First-principles data

crystal	space group	system	method	q$_{Bader}$(La) at the transition state [e]	transition-state lanthanum magnetic moment [Bohr magnetons]	relaxation volume ΔV$_{rel}$ at the transition state [Å³]	shortest La-Zr interatomic distance at the saddle point [Å]	shortest La-Si interatomic distance at the saddle point [Å]
zirconium disilicide	Cmcm, No. 63	vacancy-mediated La diffusion, Si-site substitution with a V_Si partner, c < a < b setting	r2SCAN	1.02	0	15.8	2.87	2.88